Computed values

Q: What does r2SCAN+rVV10//rev-vdW-DF2 give for Si₂H₆ on the (0001) surface of ruthenium precovered with 11.8 fluorine atoms per nm² (A = 1.02 nm²) (remark: the same calculation in rev-vdW-DF2 missed its lab check on clean surfaces; it may split as it lands)?
A: The adsorption energy (negative values indicate binding) is -1.29 eV.

Task: estimate the optB88-vdW//rev-vdW-DF2 result for Mo((CH3)3CN)2Cl2 adsorbed on Mo(110) precovered with 5.7 CH3 per nm² (A = 1.75 nm²) (remark: the same calculation in rev-vdW-DF2 missed its lab check on clean surfaces; a ligand has nearly left the adsorbed molecule).
Answer: adsorption energy (negative values indicate binding) -2.80 eV